Calculated properties

Calculations on a (100) slab of IrNi3B2 (thickness ≈ 11 Å, indexed as {111} in the underlying cubic cell) with HSE06 hybrid DFT yield a calculated band gap of 0.00 eV. With r²SCAN+rVV10, we obtain for a (110)-oriented surface of TiMnIrSn in F-43m (6.5 Å thick) (remark: doubtful) a net magnetization of 0.95 μB per atom. Calculations on a (001)-oriented surface of Fr2HgF2Cl2 in I4/mmm (8.0 Å thick) with optPBE-vdW yield an ionization potential (IP) of 5.64 eV. With GGA-PBEsol, we obtain for a (10-10)-oriented surface of Zr2V3Ru in P63/mmc (13.6 Å thick) a DOS within ~0.2 eV of EF of 1.115 states/eV per atom. Calculations on CaYIr2Ga in Imm2 with BEEF-vdW (remark: doubtful: it includes the strain energy of another functional's geometry) yield a formation energy per atom of -0.71 eV/atom. With HSE06+D3(BJ), we obtain for the neutral S vacancy (site 3 of 4) in ordered PtSSe0.75Te0.25 in Pm (calculated in a cell of 24 atoms) a DOS within ~0.4 eV of EF of 0.195 states/eV per atom. With r²SCAN+rVV10, we obtain for ScNi5Ga7 in Imm2 (remark: doubtful: the average over energy may be far from the value at the Fermi level itself, and can even change the other way) a DOS within ~0.4 eV of EF of 0.465 states/eV per atom. With r2SCAN meta-GGA, we obtain for Pd7SnP2Te2 in I4/mmm a DOS within ~0.4 eV of EF of 0.380 states/eV per atom. With r2SCAN meta-GGA, we obtain for a (11-20)-oriented surface of La2Ni3Ge in P-6m2 (8.2 Å thick) a work function φ of 3.53 eV. With HSE06 hybrid DFT, we obtain for In substituting for Sn in Cs2SrSn2S4 in C2/m (1 in 6) (remark: doubtful: it includes the strain energy of another functional's geometry) a substitution energy of 0.11 eV. With EV93, we obtain for Pd substituting for Zn in Ti2ZnN in P63/mmc (1 in 8) a DOS within ~0.4 eV of EF of 0.572 states/eV per atom. Calculations on a (100)-oriented surface of cadmium selenate in Pmn21 (6.6 Å thick) with r2SCAN meta-GGA yield a mean nearest-neighbour (NN) spacing of 1.747 angstrom, a slab thickness between the outermost nuclei of 5.860 angstrom and a smallest interatomic separation of 1.642 angstrom. With Stillinger-Weber (force field), we obtain for a (010)-oriented surface of Zn3SeTe2 in Cc (12.6 Å thick) a surface energy γ of 0.80 J/m^2. Calculations on ordered AuIn0.5Al0.5Te2 in I-42m with r2SCAN meta-GGA yield a formation energy per atom of -0.31 eV/atom. Calculations on Cr2AsPS8 in Cm with SCAN+rVV10 yield a direction-averaged hole mass mh (harmonic mean) of 1.204 mₑ and a maximum local spin moment of 2.907 μB. Calculations on Ta2Co2Al in P4/mbm with r2SCAN meta-GGA yield a DOS within ~0.4 eV of EF of 0.562 states/eV per atom. Calculations on N substituting for O in Cs2UO2Cl4 in C2/m (25% N) with r2SCAN meta-GGA (remark: doubtful: differences from other cells or methods may come from unequal k-meshes, smearings or other settings) yield a maximum local spin moment of 0.414 μB. With r2SCAN meta-GGA, we obtain for a sheet of HfTiVSe6 in Cm (1 layer) (remark: doubtful: it includes the strain energy of another functional's geometry) a formation energy per atom of -1.18 eV/atom. Calculations on GaAl3AsP2Bi in Cm with r2SCAN meta-GGA yield a B0 of 71 GPa. With r²SCAN+D3(BJ), we obtain for ordered Al0.5In1.5O3 in Imm2 an electron band mass of 0.23 mₑ. With r2SCAN meta-GGA, we obtain for ordered FrBr0.8I0.2 in Immm a formation energy per atom of -1.99 eV/atom. Calculations on Cd substituting for Ag (site 1 of 2) in Ag3Sn in I4/mmm (1 in 24) with AM05 (remark: doubtful: it includes the strain energy of another functional's geometry) yield a substitution energy of 0.22 eV. With vdW-DF-cx, we obtain for a neutral Al vacancy (4-fold site) in Mg2InAl3O8 in C2/m (28-atom cell) a net spin magnetization integrated over the cell of 3 μB and a maximum local spin moment of 0.837 μB. With r2SCAN meta-GGA, we obtain for a (001)-oriented surface of LuAP (LuAP) (5.1 Å thick) a surface energy γ of 1.66 J/m^2.